Calculated properties

compound; symmetry; system; theory; remark; E_f [eV]
Mg2Y3Au3Zn; Cm; neutral Y-on-Mg antisite, 27-atom cell, from the pure elements; HSE06 hybrid DFT; doubtful: it includes the strain energy of another functional's geometry; 0.47
Zr4CO; Pnc2; neutral O vacancy, 24-atom cell, from the pure elements; SevenNet-l3i5 (machine-learned potential); -; 5.31